Within PBEsol ΔSCF on r2SCAN geometries, the complex formed by a substitutional yttrium impurity at the hafnium site and a substitutional lutetium impurity at the hafnium site in monoclinic HfO2 (P2_1/c) (charge 0, atom: Lu with 7 O at 2.13 to 2.32 Å, part of the defect) (remark: such values missed their lab check, which had only other elements) is found to have a Lu 4d XPS chemical shift vs. Lu on the Hf site (q = -1) of 0.49 eV.